Ga$_{3}$Al$_{2}$N$_{3}$Sb$_{2}$ [Cm, no. 8] / DFT (PBEsol) / density of states N(E) averaged over approximately E$_{F}$ ± 0.4 eV 0.116 states/eV per atom
HfTa$_{2}$Nb$_{3}$N$_{6}$ [P$\bar{6}$m2, no. 187], zirconium substitutional on tantalum (Zr$_\text{Ta}$), 1 in 8 / r2SCAN meta-GGA / density of states N(E) averaged over approximately E$_{F}$ ± 0.4 eV 0.223 states/eV per atom